Q: What does GGA-PBE give for a neutral O-site vacancy (V_O) in cubic TiSrO3 [Pm-3m, #221] (40-atom cell, from the pure elements)?
A: The formation energy is 5.2 eV.